First-principles data

optB86b-vdW run on HfAuCu4 (F-43m), neutral vacancy on the gold sublattice (V_{Au}), 24-atom supercell, referenced to the pure elements (remark: doubtful: it includes the strain energy of another functional's geometry) finished: defect formation enthalpy ΔH_f = 2.8 eV
MACE-MPA-0 (machine-learned potential) run on Si3CGe2 (C222_1), neutral vacancy on the germanium sublattice (V_{Ge}) (site 2 of 2), 24-atom supercell, referenced to the pure elements finished: defect formation enthalpy ΔH_f = 0.8 eV
PET-OMat-S (machine-learned potential) run on AuAg4Al (Cmmm), neutral gold-on-aluminum antisite (Au_{Al}), 36-atom supercell, referenced to the pure elements finished: defect formation enthalpy ΔH_f = 0.3 eV
PET-OMat-S (machine-learned potential) run on VSe2, neutral vanadium-on-selenium antisite in a sheet, vanadium-rich, 36 atoms/cell finished: defect formation enthalpy ΔH_f = 1.7 eV
TM run on CuCoNiS4 (Imma), neutral vacancy on the copper sublattice (V_{Cu}), 28-atom supercell, referenced to the pure elements (remark: doubtful: it includes the strain energy of another functional's geometry) finished: defect formation enthalpy ΔH_f = 0.9 eV
hybrid DFT (HSE06) run on TaNbMoP3 (Amm2), neutral tantalum-on-molybdenum antisite (Ta_{Mo}), 30-atom supercell, referenced to the pure elements (remark: doubtful: it includes the strain energy of another functional's geometry) finished: defect formation enthalpy ΔH_f = -0.7 eV
DFT (r2SCAN) run on Sc3InS (Pm-3m), neutral indium-on-sulfur antisite (In_{S}), 40-atom supercell, referenced to the pure elements (remark: doubtful) finished: defect formation enthalpy ΔH_f = 6.9 eV
hybrid DFT (HSE06) run on Ba3Ti2SnO9 (Cmm2), neutral oxygen interstitial (O_{i}), 30-atom supercell, referenced to the pure elements (remark: doubtful: it includes the strain energy of another functional's geometry) finished: defect formation enthalpy ΔH_f = 1.8 eV
hybrid DFT (HSE06) run on Sn6GeO8 (P63mc), neutral O vacancy (site 1 of 4), 30-atom cell, from the pure elements (remark: doubtful: it includes the strain energy of another functional's geometry) finished: defect formation enthalpy ΔH_f = 3.7 eV
TM run on MgY2S3 (P-3m1), neutral vacancy on the sulfur sublattice (V_{S}) (next to 6 Y), 24-atom supercell, referenced to the pure elements (remark: doubtful: it includes the strain energy of another functional's geometry) finished: defect formation enthalpy ΔH_f = 4.7 eV
DFT (r2SCAN) run on CaMo2Ge2C (P4/mmm), neutral calcium-on-molybdenum antisite (Ca_{Mo}), 24-atom supercell, referenced to the pure elements finished: defect formation enthalpy ΔH_f = 1.8 eV
DFT-PBEsol run on La4Ge3 (I-43d), neutral hydrogen interstitial (H_{i}), lanthanum-rich, 28 atoms/cell finished: defect formation enthalpy ΔH_f = -0.3 eV
DFT-PBEsol run on VSiC2 (P3m1), neutral vacancy on the carbon sublattice (v_{C}) (site 4 of 6), 48-atom supercell, referenced to the pure elements finished: defect formation enthalpy ΔH_f = 2.1 eV
r²SCAN+rVV10 run on Al4AsSb3 (I-42m), neutral vacancy on the arsenic sublattice (V_{As}), 32-atom supercell, referenced to the pure elements finished: defect formation enthalpy ΔH_f = 4.2 eV
hybrid DFT (HSE06) run on ZrTi2O6 (C2), neutral Zr-on-Ti antisite, 36-atom cell, from the pure elements (remark: doubtful: it includes the strain energy of another functional's geometry) finished: defect formation enthalpy ΔH_f = -0.3 eV
SevenNet-l3i5 (machine-learned potential) run on Mg3Y2 (P4/mmm), neutral vacancy on the magnesium sublattice (V_{Mg}) (site 4 of 4), yttrium-rich, 40 atoms/cell finished: defect formation enthalpy ΔH_f = 0.8 eV
hybrid DFT (HSE06) run on RuCoCu2Al6 (P3m1), neutral hydrogen interstitial (H_{i}), 30-atom supercell, referenced to the pure elements (remark: doubtful: it includes the strain energy of another functional's geometry) finished: defect formation enthalpy ΔH_f = -0.1 eV
DFT-PBEsol run on Zn3InFeO6 (R3m), neutral copper interstitial (Cu_{i}), 33-atom supercell, referenced to the pure elements (remark: not the ground state) finished: defect formation enthalpy ΔH_f = 2.8 eV
PET-MAD-S 1.6 (machine-learned potential) run on Nb2CN (Cmc2_1), neutral vacancy on the nitrogen sublattice (V_{N}), 32-atom supercell, referenced to the pure elements finished: defect formation enthalpy ΔH_f = 3.7 eV
PBEsol+D3(BJ) run on CdZnSSe (Pmm2), neutral vacancy on the zinc sublattice (V_{Zn}) (site 3 of 3), 24-atom supercell, referenced to the pure elements finished: defect formation enthalpy ΔH_f = 3.4 eV
DFT-PBEsol run on Pd6Ag5Sn (P2/m), neutral palladium-on-silver antisite (Pd_{Ag}) (next to 4 Ag and 8 Pd), 24-atom supercell, referenced to the pure elements finished: defect formation enthalpy ΔH_f = 0.2 eV
MACE-MPA-0 (machine-learned potential) run on Nb2Fe (I4/mmm), neutral Fe-on-Nb antisite, 27-atom cell, Nb-rich finished: defect formation enthalpy ΔH_f = 0.4 eV
DFT-PBEsol run on Pd2AuZn6 (P-62m), neutral palladium-on-zinc antisite (Pd_{Zn}) (12-fold site), 27-atom supercell, referenced to the pure elements finished: defect formation enthalpy ΔH_f = -0.4 eV
DFT-PBEsol run on MgAgZn2 (I-4m2), neutral Zn vacancy (site 1 of 2), 32-atom cell, from the pure elements finished: defect formation enthalpy ΔH_f = 0.8 eV